| Formula | Symmetry | Functional | Mean onsite force constant of the zirconium atoms [N/m] | Mean onsite force constant of the aluminum atoms [N/m] |
|---|---|---|---|---|
| Zr3Al | Pm-3m | r2SCAN | 121 | 97 |